{"formula": "cubic Sc3SnO", "sg": "Pm-3m, no. 221", "xc": "r²SCAN+rVV10", "minimum anti-site pair energy [eV]": 2.92}
{"formula": "BiGaS3", "sg": "Ama2", "xc": "r²SCAN+rVV10", "energy to create one sulfur vacancy on a crystal facet [eV]": 2.31}
{"formula": "cubic BaLa2O4", "sg": "Fd-3m, no. 227", "xc": "r²SCAN", "mass density [g/cc]": 5.51, "signed distance to the hull of all other phases (positive above) [meV atom⁻¹]": 22, "cohesive energy per atom [eV/atom]": 6.45}
{"formula": "monoclinic Mo2TcSe3", "sg": "P21/m, no. 11", "xc": "r²SCAN", "E_f [eV/atom]": -0.58}